Calculated properties

Rb2Al2Se3S [Pm]; r2SCAN; calculated band gap 3.30 eV
Cr2Al [I4/mcm]; PBEsol; formation energy 0.32 eV per atom [measured: Cr2Al (C11, I4/mmm): formation enthalpy = -32.7 kJ/mol, or -0.113 eV/atom]
W5Al2CN2 [R-3m]; r2SCAN+SOC; density of states within about 0.2 eV of the Fermi level 0.590 states/eV per atom
Ta4Mo3 [C2/m], (001)-plane biaxial strain: +1%; r2SCAN; longest distance from Mo to its first shell of neighbours 2.864 Å; strain normal to the (001) plane -0.856 %
Ba2LuWO6 [P4/mmm], P4/mmm order with 33% unlike pairs; SevenNet-0 (machine-learned potential); volume 15.2 Å³ per atom
Mg2Zn3SSe4 [R3m], (10-10)-plane biaxial strain: -1.5%; PBEsol; volume 22.8 Å³ per atom
Ti4Ir2Co4NiPtAl4 [I-42m]; r2SCAN; lattice constant a 5.988 Å; lattice constant c 11.94 Å; density 9.101 g/cm³; mean distance to the nearest neighbour 2.567 Å; shortest distance from Ni to its first shell of neighbours 2.551 Å; longest distance from Ni to its first shell of neighbours 2.555 Å
C8H10N2 [P21/c], at 8 GPa; r2SCAN+D3(BJ); calculated smallest direct gap 5.649 eV